Computed values

We ran HSE06 (relaxed in HSE06) on interstitial O in amorphous InGaZnO4 of low density (5.24 g/cm³) (at a site where it rests at charge 0 as a peroxide ion, with O bonded to Ga at 1.93 Å, In at 2.28 Å, and O bonded to Zn at 1.96 Å, In at 2.22 Å) (remark: a learned potential made the glass; not checked against measurements, and a related check on crystals missed; the RPA puts such levels lower in energy; one site in one model) and found that its transition level below conduction band (0/-2) is 0.92 eV.